tellurium–cesium neutral-atom pair in isolation, lowest-energy state found, zero impact parameter, as a function of c.m. collision energy
functional: scalar-relativistic ωB97M-V
remark: not checked against measurements
r_min(E = 1 eV): 2.370 Å
r_min(E = 3 eV): 2.237 Å
r_min(E = 10 eV): 1.983 Å
r_min(E = 30 eV): 1.680 Å
r_min(E = 100 eV): 1.331 Å
r_min(E = 300 eV): 1.031 Å